Calculations on lanthanum bismuth oxide (La<sub>3</sub>BiO<sub>7</sub>) (Cmcm, orthorhombic) with r2SCAN (remark: without LO-TO splitting) yield a highest optical phonon frequency at Γ of 680 cm-1.

Calculations on gamma′-V2O5 (Pnma) (at 300 K) with r2SCAN yield a 50% thermal conductivity accumulation frequency of 59 cm-1 and a 90% thermal conductivity accumulation frequency of 319 cm-1.

Calculations on indium selenide (In<sub>2</sub>Se<sub>3</sub>) (Cc, monoclinic) with r2SCAN + SOC (remark: The undoped crystal's own electrons and holes change the coefficient by 10 μV/K or more up to 10¹⁸ per cm³ at 900 K, and the second set's often at heavier doping and lower temperature too. Those values hang on the gap, and on giving electrons and holes the same relaxation time. r2SCAN usually makes a gap too narrow. HSE06 gives these bands a gap of 1.43 eV) yield an undoped Seebeck coefficient at 600 K of -604 μV/K and an undoped Seebeck coefficient at 900 K of -436 μV/K.

Calculations on NbNiAs (Pnma) with r2SCAN + SOC (remark: The undoped crystal's own electrons and holes change the coefficient by 10 μV/K or more up to 10²¹ per cm³ at 300 K, up to 10²¹ at 600 K and up to 10²¹ at 900 K, and the second set's often at heavier doping and lower temperature too. Those values, of which some even have their sign reversed, hang on the overlap, and on giving electrons and holes the same relaxation time. r2SCAN can close a real gap. HSE06 gives these bands no gap) yield an intrinsic thermopower at room temperature with a scattering rate proportional to the density of states of -7 μV/K, an intrinsic thermopower at 600 K with a scattering rate proportional to the density of states of -10 μV/K and an intrinsic thermopower at 900 K with a scattering rate proportional to the density of states of -10 μV/K.

Calculations on magnesium vanadium oxide (Mg<sub>2</sub>V<sub>3</sub>O<sub>8</sub>) (C2/m, monoclinic) with r2SCAN+U and HSE06 yield a frequency of the strongest IR mode of 228 cm-1, an intensity of the strongest IR band of 2509 km/mol, a sum of IR intensities of 15168 km/mol and a max. polar LO freq. of 846 cm-1.

Calculations on eta-MgZn2 (P63/mmc) with r2SCAN yield an electron–phonon coupling constant λ of 0.31, a proportion of the total e-ph coupling strength λ carried by the three lowest-lying branches of 18 %, a T<sub>c</sub> of 0.00 K, an anisotropic superconducting transition temperature of 0.00 K, a γ (with electron-phonon mass enhancement) of 2.1 mJ/(K² mol of formula units) and a spin-summed Fermi-level DOS of 0.23 per eV per atom.

Calculations on In<sub>2</sub>TeS<sub>2</sub> (I4<sub>1</sub>md, tetragonal) with r2SCAN and r2SCAN+rVV10 yield an optical permittivity ε<sub>opt</sub> of 5.53, an ε<sub>0</sub> − ε<sub>∞</sub> of 2.78, a real part of the refractive index of 2.35, a Δn of 0.063, a reflectance in the transparent region below the gap of 0.163 and an α<sub>e</sub> of 22.3 Å³ per formula unit.

Calculations on calcium nickel silicide (CaNi<sub>2</sub>Si<sub>2</sub>) (I4/mmm, tetragonal) with r2SCAN yield an average phonon frequency of the Ca atoms of 199 cm-1, an average phonon frequency of the Ni atoms of 182 cm-1 and an average phonon frequency of the Si atoms of 301 cm-1.